Computed values

We ran DFT-r2SCAN on AuAl (space group No. 62) and found that its 11 component of the elastic stiffness tensor in Voigt notation is 161 GPa, its 12 component of the elastic stiffness tensor in Voigt notation is 112 GPa, its 13 component of the elastic stiffness tensor in Voigt notation is 89.6 GPa, its 22 component of the elastic stiffness tensor in Voigt notation is 112 GPa, its 23 component of the elastic stiffness tensor in Voigt notation is 120 GPa and its 33 component of the elastic stiffness tensor in Voigt notation is 185 GPa.
When La2NiZn (space group No. 11) is calculated with DFT-r2SCAN, the 44 component of the elastic stiffness tensor in Voigt notation is 9.8 GPa, the 55 component of the elastic stiffness tensor in Voigt notation is 7.9 GPa, the 66 component of the elastic stiffness tensor in Voigt notation is 16.7 GPa, the 15 component of the elastic stiffness tensor in Voigt notation is 0.2 GPa, the 25 component of the elastic stiffness tensor in Voigt notation is -1.3 GPa and the 35 component of the elastic stiffness tensor in Voigt notation is -7.2 GPa.
We ran DFT-r2SCAN on CaZn2WN4 (space group No. 31) and found that its 11 component of the elastic stiffness tensor in Voigt notation is 225 GPa, its 12 component of the elastic stiffness tensor in Voigt notation is 122 GPa, its 13 component of the elastic stiffness tensor in Voigt notation is 106 GPa, its 22 component of the elastic stiffness tensor in Voigt notation is 165 GPa, its 23 component of the elastic stiffness tensor in Voigt notation is 79.6 GPa and its 33 component of the elastic stiffness tensor in Voigt notation is 200 GPa.
We ran DFT-r2SCAN on Sr2CuZnO2Se2 (space group No. 156) and found that its 11 component of the elastic stiffness tensor in Voigt notation is 109 GPa, its 12 component of the elastic stiffness tensor in Voigt notation is 55.1 GPa, its 13 component of the elastic stiffness tensor in Voigt notation is 39.2 GPa, its 33 component of the elastic stiffness tensor in Voigt notation is 85.8 GPa, its 44 component of the elastic stiffness tensor in Voigt notation is 27.5 GPa and its 14 component of the elastic stiffness tensor in Voigt notation is -1.4 GPa.
When CaAg2In5 (space group No. 71) is calculated with DFT-r2SCAN, the 44 component of the elastic stiffness tensor in Voigt notation is 14.3 GPa, the 55 component of the elastic stiffness tensor in Voigt notation is 17.8 GPa and the 66 component of the elastic stiffness tensor in Voigt notation is 18.9 GPa.
We ran DFT-r2SCAN on MgAgZn2 (space group Pmmn) and found that its 44 component of the elastic stiffness tensor in Voigt notation is 16.8 GPa, its 55 component of the elastic stiffness tensor in Voigt notation is 39.7 GPa and its 66 component of the elastic stiffness tensor in Voigt notation is 44.7 GPa.
When Ti2Al3 (space group No. 43) is calculated with DFT-r2SCAN, the 44 component of the elastic stiffness tensor in Voigt notation is 78.9 GPa, the 55 component of the elastic stiffness tensor in Voigt notation is 87.2 GPa and the 66 component of the elastic stiffness tensor in Voigt notation is 57.4 GPa.
When SrCa7Mn6Ti2O23 (space group No. 1) is calculated with r2SCAN+U, the 11 component of the elastic stiffness tensor in Voigt notation is 297 GPa, the 12 component of the elastic stiffness tensor in Voigt notation is 121 GPa, the 13 component of the elastic stiffness tensor in Voigt notation is 107 GPa, the 22 component of the elastic stiffness tensor in Voigt notation is 271 GPa, the 23 component of the elastic stiffness tensor in Voigt notation is 131 GPa and the 33 component of the elastic stiffness tensor in Voigt notation is 242 GPa.
When Ag3TaSe4 (space group P-43m) is calculated with r2SCAN+rVV10, the 11 component of the elastic stiffness tensor in Voigt notation is 48.7 GPa, the 12 component of the elastic stiffness tensor in Voigt notation is 11.1 GPa and the 44 component of the elastic stiffness tensor in Voigt notation is 5.8 GPa.
When GeP2S6 (space group R3) is calculated with r2SCAN+rVV10, the 11 component of the elastic stiffness tensor in Voigt notation is 102 GPa, the 12 component of the elastic stiffness tensor in Voigt notation is 23.8 GPa, the 13 component of the elastic stiffness tensor in Voigt notation is 1.4 GPa, the 33 component of the elastic stiffness tensor in Voigt notation is 36.1 GPa, the 44 component of the elastic stiffness tensor in Voigt notation is 7.1 GPa and the 14 component of the elastic stiffness tensor in Voigt notation is -0.7 GPa.
We ran r2SCAN+U on KFeHBP2O9 (space group No. 2) and found that its 45 component of the elastic stiffness tensor in Voigt notation is -2.9 GPa, its 46 component of the elastic stiffness tensor in Voigt notation is -6.0 GPa and its 56 component of the elastic stiffness tensor in Voigt notation is -7.5 GPa.
When BaZnTiSe4 (space group No. 125) is calculated with r2SCAN+rVV10, the 11 component of the elastic stiffness tensor in Voigt notation is 55.2 GPa, the 12 component of the elastic stiffness tensor in Voigt notation is 17.1 GPa, the 13 component of the elastic stiffness tensor in Voigt notation is 17.3 GPa, the 33 component of the elastic stiffness tensor in Voigt notation is 73.4 GPa, the 44 component of the elastic stiffness tensor in Voigt notation is 16.4 GPa and the 66 component of the elastic stiffness tensor in Voigt notation is 13.1 GPa.
We ran DFT-r2SCAN on CaZr4S8 (space group No. 166) and found that its 11 component of the elastic stiffness tensor in Voigt notation is 134 GPa, its 12 component of the elastic stiffness tensor in Voigt notation is 31.2 GPa, its 13 component of the elastic stiffness tensor in Voigt notation is 20.1 GPa, its 33 component of the elastic stiffness tensor in Voigt notation is 49.2 GPa, its 44 component of the elastic stiffness tensor in Voigt notation is 22.6 GPa and its 14 component of the elastic stiffness tensor in Voigt notation is -7.4 GPa.
We ran r2SCAN+U on Sc2VO5 (space group No. 5) and found that its 44 component of the elastic stiffness tensor in Voigt notation is 73.2 GPa, its 55 component of the elastic stiffness tensor in Voigt notation is 85.9 GPa, its 66 component of the elastic stiffness tensor in Voigt notation is 52.2 GPa, its 15 component of the elastic stiffness tensor in Voigt notation is -15.5 GPa, its 25 component of the elastic stiffness tensor in Voigt notation is 4.0 GPa and its 35 component of the elastic stiffness tensor in Voigt notation is 24.3 GPa.
We ran r2SCAN+U on LiMo6Cl13 (space group No. 2) and found that its 24 component of the elastic stiffness tensor in Voigt notation is -0.4 GPa, its 25 component of the elastic stiffness tensor in Voigt notation is 1.3 GPa, its 26 component of the elastic stiffness tensor in Voigt notation is -2.8 GPa, its 34 component of the elastic stiffness tensor in Voigt notation is 7.7 GPa, its 35 component of the elastic stiffness tensor in Voigt notation is -6.3 GPa and its 36 component of the elastic stiffness tensor in Voigt notation is -2.9 GPa.
When V2MnSi6 (space group C222) is calculated with DFT-r2SCAN, the 11 component of the elastic stiffness tensor in Voigt notation is 401 GPa, the 12 component of the elastic stiffness tensor in Voigt notation is 56.8 GPa, the 13 component of the elastic stiffness tensor in Voigt notation is 76.3 GPa, the 22 component of the elastic stiffness tensor in Voigt notation is 375 GPa, the 23 component of the elastic stiffness tensor in Voigt notation is 89.6 GPa and the 33 component of the elastic stiffness tensor in Voigt notation is 425 GPa.